Computed values

NiF$_{2}$(110), reaction Ni* + 2 F* + 2 SiH4(g) → Ni vacancy + NiH2(g) + 2 SiH3F(g) at a top Ni atom (originally bonded to 5 F), 1.20 nm² slab cell by RPBE//r2SCAN+rVV10 (remark: r2SCAN+rVV10 missed its lab check on which materials etch; another spin state is close in energy) → overall reaction energy, normalized per atom removed 2.49 eV
substitutional platinum on an ruthenium site in a-Ru$_{50}$Ta$_{50}$, mean value over the sites sampled by r²SCAN (remark: this method missed its lab check; a learned potential made the glass; only 2 sites gave a value; sites were chosen for an easy hop of the host's atom) → vacancy-hop activation energy relative to Ru self-diffusion (migration barrier difference minus binding energy) -0.08 eV
amorphous SiO$_{2}$ with 4.1 OH/nm², band of the bend of OH bonded to Si (mixed with the motion of the slab's own bonds; the 3rd highest in wavenumber of 3 such; one mode per cell) at the reacting site before the step O-H* + SiMe3(NEt2) → O-SiMe2(NEt2)* + CH4, 1.5 nm² per periodic cell by r2SCAN+rVV10 (remark: not checked against measurements; one small patch, and a learned potential made the glass; less sure, as it couples to atoms that were held) → per-cell infrared absorption intensity for light polarized normal to the surface 14 km/mol
fluorinated monoclinic HfO2(-111), with 18.3 F per nm², F atom (bonded to Xe) of intact adsorbed XeF2, coverage 0.76 per nm² by HSE06 ΔSCF on r2SCAN+rVV10 geometries (remark: not checked against measurements; the surface is metastable, as it has a lower form; a bond of the surface opens; less sure, as electrons probably drifted into a level that the hole pulls down) → F 1s core-level shift (CLS) from the line of F bound to Xe in gas-phase XeF$_{2}$ 1.14 eV
hydroxylated α-Al2O3(0001), with 15.3 bridging OH per nm², C atom (in a molecule with no bond to the surface; bonded to 2 H, C and S) of intact adsorbed HexSH, coverage 0.73 per nm² by r2SCAN ΔSCF on r2SCAN+rVV10 geometries (remark: its lab check passed, but had no case like this) → E$_{B}$(C 1s) (adsorbate-free surface E$_{vac}$ = 0, calibrated to one experimental line) 290.04 eV
anatase TiO$_{2}$(101), fluorinated (5.2 terminal + 5.2 bridging F nm⁻²), with 3.4 O nm⁻² each exchanged for 2 F, removal of one surface atom as TiF4(g), 1.16 nm² slab cell by RPBE//r2SCAN+rVV10 (remark: not checked against measurements; a rebuilt layer, which a real surface needn't reach; an upper bound) → lowest removal energy found among the sites, with any ligands supplied by the surface 0.29 eV
reaction Cu(hfac)(vtms)* → Cu(CF3C(O)CC(CF3)O)(vtms)* + H* on Al-terminated θ-CuAl2(001) precovered with 13.7 H per nm², 1.83 nm² cell, hfac: hexafluoroacetylacetonate, vtms: vinyltrimethylsilane, SiC5H12 by optB88-vdW//rev-vdW-DF2 (remark: the same calculation in rev-vdW-DF2 missed its lab check on clean surfaces' barriers; the barrier may be far too high, as the path may not begin at the reactant's lowest pose; the surface itself rearranges; the layer rearranges into a higher form than its reference, and a lower one may exist; may include a further rebuilding of the surface) → E$_{a}$,app (from the gas-phase reactant) 0.03 eV
TiSi (space group Pnma, No. 62), vacancy-assisted calcium migration, on the Si site, paired with a V_Si, axes b < c < a by RPBE on r2SCAN geometries (remark: the same calculation in r2SCAN missed its lab check) → activation energy of diffusion at a fixed vacancy concentration 1.12 eV
reaction SiH4* → SiH3* + H* on Si-terminated MnP-type RhSi(011) (axes b < a < c) precovered with 4.4 CH2CHCH2 per nm², slab cell with a surface area of 1.58 nm² by RPBE//rev-vdW-DF2 (remark: the saddle has no imaginary mode on a rigid slab; the saddle is mainly another motion than the bond's breaking) → intrinsic activation energy of the surface step, from the adsorbed reactant 1.49 eV, reverse barrier referenced to the products adsorbed separately 1.49 eV, E$_{a}$,app (from the gas-phase reactant) 1.57 eV
4H-SiC, C$_{\mathrm{i}}$-Mg$_{\mathrm{Si}}$ pair, Si(k) site, total magnetization 1 μ_B (q = -1) and 0 μ_B (q = -2) by DD-r2SCAN + one-dimensional multiphonon theory with HSE06 coupling (remark: such values missed their lab check badly, and real capture can be far faster) → direct multiphonon electron capture cross-section at room temperature, charge state -1 3.6e-17 cm²
MgZn3Se4 (space group P-43m), Ca on Mg's site, an ordered alloy by r2SCAN with HSE06 band edges → only thermodynamically stable charge state 0.00 e
4 layers of GaS stacked AbbA BccB CbbC BaaB (anion sites in capitals), stacking listed bottom to top, anions in uppercase by rev-vdW-DF2 (remark: not checked against measurements) → interplanar spacing across the van der Waals gap between layers 1 and 2 from the bottom 3.109 angstrom, interplanar spacing across the van der Waals gap between layers 2 and 3 from the bottom 3.133 angstrom, interplanar spacing across the van der Waals gap between layers 3 and 4 from the bottom 3.107 angstrom
amorphous multicomponent oxide with In, Ga and Zn cations in a mole ratio of 4:2:3, O atom (bonded to 1 In, 1 Ga and 1 Zn; 3.24 Å from the defect) at an O vacancy with one H 2.7 Å away (charge -1; as H on metal; the missing O was bonded to 1 In, 1 Ga and 1 Zn; the metals nearest to the vacant site are Zn at 1.8 Å, In at 1.8 Å, In at 2.8 Å, In at 2.9 Å and Ga at 3.1 Å) by LAK on r2SCAN geometries (remark: such values missed their lab check; a learned potential made the glass; metals trap two of the electrons, and in HSE06 such forms are almost never as stable as charge +1) → C_Q(¹⁷O) 3.75 MHz
interstitial H near the interface of ZrO2/SiO2 on Si(001), 0.7 Å into the amorphous SiO2 from interface 2, the first interface of SiO2 with ZrO2, bonded to 1 O at charge +1, bonded to 2 Zr at charge -1 by TASK (remark: one site in one model; one charge is only metastable; the H stays a proton, with its electrons on the stack's own atoms; the same calculation in HSE06 missed its lab check) → (+1/0) charge transition level above the Si VBM 1.22 eV
TiN/AlN/TiN stack in short circuit ((0001)-oriented wurtzite film, Ti-terminated (111) electrodes), 8 cation planes thick, rock-salt TiN strained to fit the film, abrupt single-domain model, with 1/3 N removed for each outermost cation at its top interface by PBEsol on r2SCAN+rVV10 geometries (remark: not checked against measurements; sensitive to spin) → shift in the average of the top and bottom electron barriers on switching the polarization from down to up 0.19 eV
wurtzite ZnO (space group P6$_{3}$mc, No. 186), S$_{\mathrm{O}}$-Cu$_{\mathrm{Zn}}$ pair, charge 0, spin 1/2, about Cs symmetry, nucleus: Cu with 3 O at 1.91 to 2.12 Å and 1 S at 2.22 Å, part of the defect and with the most spin by HSE06 → local spin population from Voronoi analysis 0.705 electrons, atomic s spin population ρ$_{s}$ (PAW sphere) 0.006 electrons, p-projected spin magnetization within the atom's PAW sphere 0.008 electrons, N$_{d}$↑ − N$_{d}$↓ in the atom's PAW sphere 0.683 electrons
monoclinic ZrO$_{2}$, Si$_{\mathrm{Zr}}$-Mg$_{\mathrm{Zr}}$ pair, charge -1, spin 1/2, about C1 symmetry, nucleus: Mg with 7 O at 2.04 to 2.42 Å, part of the defect, 4.79 Å from the atom with the most spin by PBEsol on HSE06 geometries (remark: this charge is never the stable one; the isotropic part lacks core polarization) → isotropic part of the ²⁵Mg hyperfine tensor -0.02 MHz, anisotropic ²⁵Mg hyperfine coupling constant b (A∥ = a + 2b) -0.10 MHz
WF$_{6}$ over fluorinated c-In$_{2}$O$_{3}$(111) (bixbyite, 10.1 F per nm²), adsorbed as the whole molecule, 0.56 per square nanometre by r2SCAN+rVV10 (remark: one of several forms of this termination; a bond of the surface opens) → shortest bond from adsorbate F to surface In 2.26 angstrom, shortest bond from adsorbate W to surface F 2.02 angstrom, largest change in tungsten-fluorine bond length on adsorption 0.139 angstrom
isolated Na atom on substrate-free 1H-MoS$_{2}$ single layer with a through-thickness S divacancy, one S atom missing from each face at the same lateral site, adsorbed state, relaxed by r2SCAN+rVV10 → shortest Na-S distance 3.17 angstrom
OH⁻-mediated Si–Ge bond scission in the SiGe model cluster SiH$_{2}$(GeH$_{3}$)-GeH$_{3}$ in water, explicit solvation by 4 further H2O, 1 mol dm⁻³ etchant, direct mechanism involving no adduct, as an alternative to the lowest route found by LC-ωPBE-D3(BJ)/SMD//B3LYP-D4 (remark: this method missed its lab check; ωB97M-V's barriers for Ge and SiGe are far above those from measured etch rates) → Δ‡G at 25 °C (greatest increase from the reactants or any preceding local minimum) 60.7 kJ mol⁻¹
SiO2 on the polar faces of GaN, N atom (bonded to 3 Ga at 1.87 to 1.94 Å and 1 Ge at 2.03 Å; bonded to the added Ge; 1.6 Å into the GaN from the interface at the Ga face (0001) of GaN) at a Ga dangling bond (backed by three N) with Ge in place of the Ga (charge 0; 0.4 Å into the GaN from the interface at the Ga face (0001) of GaN) in a stack by r2SCAN ΔSCF on HSE06 geometries (remark: atoms' shifts narrowly missed their lab check; one small model of the interface) → N 1s CLS vs. the mean BE in the defect-free GaN interior -0.58 eV
hexagonal La$_{2}$O$_{3}$, Si$_{\mathrm{La}}$-Al$_{\mathrm{La}}$ pair, charge -1, C1 symmetry, local vibrational mode: the 7th highest of 7, mainly a stretch of O-Si by r²SCAN (remark: its lab check passed, but had no case like this; the structure may be metastable in r2SCAN; may lie within the host's longitudinal optical band) → ²⁸Si→³⁰Si isotope shift of the harmonic frequency for the defect's Si atom -4.8 cm-1, harmonic wavenumber shift Δν for ¹⁸O-for-¹⁶O substitution at one oxygen atom 1.78 Å from the defect's silicon -11.8 cm-1
CdSe (space group F$\bar{4}$3m, No. 216), shear plane (111), shear direction [1$\bar{1}$0], remaining stresses zero by r²SCAN → strain energy at 21% shear strain 38.8 meV per atom, strain energy at 24.5% shear strain 51.1 meV per atom, strain energy at 28% shear strain 64.3 meV per atom, strain energy at 31.5% shear strain 78.2 meV per atom, strain energy at 35% shear strain 92.4 meV per atom, strain energy at 36.8% shear strain 99.4 meV per atom
homogeneous gas reaction in which NiCl$_{2}$ oxidatively adds SiH$_{2}$Cl$_{2}$ to afford Ni(SiH$_{2}$Cl)Cl$_{3}$ by PBE0-D3(BJ)//ωB97X-D3(BJ) (remark: the same calculation in ωB97M-V missed its lab check on transition metals' reaction enthalpies; a species has a lower, rearranged form; an atom bridges the metal and another atom in the product; a species is a high-lying quintet, not what would really form) → enthalpy of reaction at 298 K 291.8 kJ mol⁻¹
amorphous Ga$_{2}$O$_{3}$, Ga atom (bonded to 4 O at 1.84 to 1.91 Å), defect-free quenched configuration #7 by HSE06 on r2SCAN geometries (remark: such values missed their lab check; a learned potential made the glass) → gallium-71 quadrupolar coupling C_Q 19.1 MHz
extra Ir atom in organosilicate glass (SiCOH) whose bridges are one-quarter CH$_{2}$, charge state -1, E$_{F}$ at midgap, averaged over the lowest-energy site of each cell by DD-PBE0 on r2SCAN geometries (remark: not checked against measurements; the glass is a bond-switching model) → insertion energy relative to an isolated Ir atom -1.34 eV
first-order saddle point for P diffusion into the stepped Ir(211) surface, 1.4 P/nm², most stable surface site ↔ most stable subsurface site within the top 2.15 Å by rev-vdW-DF2 (remark: the saddle leads to a state with a displaced host atom) → z(P) − z(top atoms of clean surface) -1.54 angstrom, shortest P–Ir distance 2.20 angstrom, atoms-in-molecules (AIM) charge of phosphorus 0.46 e
polar orthorhombic (Pca21) HfO2 with La on 6.25% of the cation sites and H on 3.12% of the anion sites, stress-free, one quasi-random Hf30La2O62H2 cell, single domain, axis 1 the long one and 3 along the polarization as counted from fluorite by LDA (remark: not checked against measurements) → d33 -2.9 pm/V, d31 -1.6 pm/V, d32 -1.7 pm/V, d15 -1.8 pm/V, d24 6.6 pm/V, effective piezoelectric coefficient d33,f of a clamped film along c -4.11 pm/V
Ga diffusion in fcc Cu (bulk) by GGA-PBEsol (remark: the same calculation in r2SCAN missed its lab check) → energy of substitutional Ga relative to the lowest-energy Ga configuration there 0.00 eV, energy of the Ga_Cu–v_Cu pair above the most favourable Ga configuration there 1.13 eV
clean (11$\bar{2}$0) AlN, reaction PH3(g) → PH2* + H* (dissociative adsorption; PH2 goes to the Al atom and H to the N atom) at two bonded surface atoms (bare Al and bare N), A$_{cell}$ = 1.07 nm² by transition-state theory on RPBE//r2SCAN+rVV10 (remark: r2SCAN+rVV10 missed its lab check on barriers) → log10 of the pseudo-first-order rate constant (s⁻¹) for reaction of a free site with the gas at 1 Torr and 1100 °C 0.7, log10 of the pseudo-first-order rate constant (s⁻¹) for reaction of a free site with the gas at 1 Torr and 1350 °C 1.1, log10 of the pseudo-first-order rate constant (s⁻¹) for reaction of a free site with the gas at 1 Torr and 1600 °C 1.5, log10(k$_{f}$/s⁻¹) at 1100 °C starting from the adsorbed pre-reaction complex 9.3
GaAs (space group F$\bar{4}$3m, No. 216), Cd substituting for Ga at the Ga core of a 30° Shockley partial, Burgers vector 1/6⟨112⟩, line along ⟨110⟩, glide plane (111), core structure: glide set, with its core atoms paired along the line, one defect per 16.0 Å of line by HSE06 on r2SCAN geometries (remark: the same calculation in r2SCAN missed its lab check in Si; includes the potential of a charged line, which depends on the cell) → E$_{b}$ to the dislocation (E$_{b}$ > 0 attractive), E$_{F}$ − E$_{VBM}$ = 0.42 eV 0.91 eV, E$_{b}$ to the dislocation (E$_{b}$ > 0 attractive), E$_{F}$ − E$_{VBM}$ = 1.27 eV 0.22 eV
MgZnO$_{2}$ (Pmc2₁) with 6.25% Nb substitution for Mg (1.3×10²¹ cm⁻³), ordered alloy supercell, periodic charge-neutral doping, pristine r2SCAN lattice constants, SOC not included by HSE06 on r2SCAN geometries (remark: this method missed its lab check) → computed energy gap change of the dopant-free host with an equal number of excess electrons in a homogeneous neutralizing background -0.164 eV, absorption-edge blueshift for the pristine host with as many added electrons and a uniform compensating background 0.994 eV, optical effective mass of the undoped host with the same number of electrons added in a jellium background 0.473 mₑ, unscreened ħω_p (undoped host, same electron count, jellium background) 1.96 eV